First-principles data

Formula & Case & Method & Result \\
\hline
tetragonal (P42/nmc) ZrO$_{2}$:Ca with Ca at a cation-site fraction of 3.12% and compensating V_O at an O-site fraction of 1.56% & polar-phase (001) in-plane lattice, ε$_{∥}$ = +1%, this phase in its lowest-energy epitaxial orientation, single quasirandom Zr$_{31}$CaO$_{63}$ supercell & r2SCAN+rVV10 & Born effective charge Z* of Ca (average) 2.54 e; Born effective charge Z* of Zr (average) 5.38 e; Born effective charge Z* of O (average) -2.69 e \\
HfO$_{2}$ (polar orthorhombic Pca2₁) doped with Ca on 3.12% of the cation sublattice and charge-balanced by vacancies on 1.56% of O sites & (111) epitaxial film, -3% biaxial strain, alloy modeled by one Hf$_{31}$CaO$_{63}$ SQS & r2SCAN+rVV10 & Born effective charge Z* of Ca (average) 2.58 e; Born effective charge Z* of Hf (average) 5.17 e; Born effective charge Z* of O (average) -2.59 e \\